Calculated properties

Al₄PAs₂Sb (Pmm2) by MS1 -> formation energy from the elements -0.53 eV/atom
CsK₃H₄ (I4/mmm), +2.4% biaxial strain in the (001) plane, other dimensions held by GGA-PBEsol -> lowest ω_opt(Γ) (< 0 if imaginary) 58.40 cm-1, average ε∞ 2.938, long-wavelength index of refraction (isotropic average) 1.714, double refraction (ne − no) -0.007
W4S5Se3 (P3m1), at 1.5 GPa by GFN1-xTB (tight binding) -> atomic volume 17.2 Å³ per atom
Au2GeTe3 (Imm2) by r²SCAN -> formation energy from the elements -0.03 eV/atom
1T-VSe₂, +1.6% biaxial strain in the (0001) plane by PBEsol+DMFT -> computed VBM–CBM gap 0.00 eV
TiAuIn₂ (P4/mmm), -3.6% uniaxial strain along [001] by PBEsol+DMFT -> maximum long-time d-shell magnetic moment in the paramagnetic phase 0.257 μ_B, highest instantaneous on-site magnetic moment of the d electrons 1.714 μ_B, QP mass enhancement 1.230
EuPdGe₃ (I4mm), on the lattice of EuNiGe3 by N12 -> average DOS within approximately ±0.2 eV of the Fermi level 0.450 states/eV per atom, spin polarisation of the electronic states near the Fermi level 29.94 %, max. atomic spin moment ms 6.562 μ_B
LaHfCu2 (P4/mmm) by GGA-PBEsol -> computed VBM–CBM gap 0.00 eV
chalcopyrite ZnSiP₂ (I4̄2d), -0.8% uniaxial strain along [100] by PET-OMat-S (machine-learned potential) -> Tr(κL)/3 at 300 K 25.80 W/m-K, lattice thermal conductivity perpendicular to the c axis at 300 K 25.59 W/m-K, c-axis κ_lat at 300 K 26.22 W/m-K, average κL at 300 K (isotopically pure) 26.74 W/m-K
In₃AlN₃As (Pmm2) by HSE -> lowest ω_opt(Γ) (< 0 if imaginary) 69.40 cm-1
CsGeFBr₂ (P2₁/m) by HSE -> mean nearest-neighbour (NN) separation for germanium 1.824 Å
RbPtO₆I (P312) by CAM-B3LYP -> computed Eg^dir 7.024 eV
ScAl₃N₄ (P3m1) by DFT-LDA -> atomic volume 11.1 Å³ per atom
Ga₂AlNP₂ (I4̄m2), -1.5% uniaxial strain along [001] by GGA-PBEsol -> lowest ω_opt(Γ) (< 0 if imaginary) 104.9 cm-1, Tr(κL)/3 at 300 K 23.28 W/m-K, lattice thermal conductivity perpendicular to the c axis at 300 K 25.91 W/m-K, average κL at 300 K (isotopically pure) 23.70 W/m-K
Al₅GaTe₆ (Cm) by r2SCAN+rVV10 (remark: doubtful: it includes the strain energy of another functional's geometry) -> formation energy from the elements -0.44 eV/atom
Ga₂MoWO₈F₂ (P4̄m2), +1.6% uniaxial strain along [100], other dimensions held by GGA-PBEsol (remark: without LO-TO splitting) -> highest-frequency Γ mode without LO–TO splitting 991 cm-1
Cd₄Te₃Se (Amm2) by GGA-PBEsol -> atomic volume 34.3 Å³ per atom
MgZn₄Te₅ (I4̄m2) by GGA-PBEsol -> direction-averaged hole mass mh (harmonic mean) 0.226 m_e, VRH shear modulus G 20.25 GPa, Hill-averaged Young's modulus 53.12 GPa, elastic stiffness constant C11 80.23 GPa, elastic stiffness constant C12 22.27 GPa
ZrMoN (P4/nmm), +0.5% uniaxial strain along [110] by GGA-PBEsol -> average DOS within approximately ±0.2 eV of the Fermi level 0.426 states/eV per atom, intraband plasma frequency ωp (isotropic average) 5.184 eV, direction-averaged resistivity scaling figure of merit (ρ0λ) 11.48 10⁻¹⁶ Ω m², strain energy per atom 0.479 meV/atom, uniaxial stress (tension positive) 2.271 GPa
Rb2AcYTe4 (P2/m) by r²SCAN -> direction-averaged hole mass mh (harmonic mean) 0.446 m_e
Cs₂PbF₆ (P3̄m1), at 6 GPa by DFT-LDA -> atomic volume 15.8 Å³ per atom
Na₂CdSTe (P3m1), +2.25% shear strain between [1-100] and [0001] by MACE-MPA-0 (machine-learned potential) -> strain energy per atom 0.470 meV/atom, stress in shear 0.244 GPa
InGaSSe₂ (R3m) by r²SCAN (remark: doubtful: it includes the strain energy of another functional's geometry) -> formation energy from the elements -0.74 eV/atom
NaLiSc₂Te₄ (I4̄), on the lattice of NaLiGa2Te4 by M06-HF -> computed VBM–CBM gap 7.36 eV